| Crystal | System | Theory | Remark | Partial charge of the attacked tungsten from Bader analysis [e] | Bader charge q(O) of the leaving atom [e] | Atoms-in-molecules (AIM) net charge of the molecule's attacking hydrogen [e] | Atoms-in-molecules (AIM) net charge of the transferred hydrogen [e] |
|---|---|---|---|---|---|---|---|
| WO$_{3}$ (amorphous) | reaction W-O + H2 → W-H + H-O of one molecule with one W-O bond, at one 1.69 Å bond picked as typical, with the attacked W bonded to 5 O, and the leaving O to 1 W, at the transition state | r2SCAN+rVV10 | a learned potential made the glass; its cells are open ones, with large voids; reducing the cations instead may be far more favourable; the attacked bond doesn't fully break | 2.97 | -0.93 | -0.38 | 0.46 |